First-principles data

1. SiH$_3$SiHSiH$_3$ adsorbed on (112)-oriented, Si-terminated tetragonal MoSi$_2$ after prior adsorption of 6.5 Br atoms/nm², A = 1.24 nm²: rev-vdW-DF2 (remark: the surface itself rearranges; the layer rearranges into a higher form than its reference, and a lower one may exist; the layer has a lower arrangement that the search missed) d$_{min}$(Si_ads-Si_surf) 2.37 Å, largest Si-H bond length inside the adsorbate 1.51 Å, Si–Si bond length in the adsorbate 2.35 Å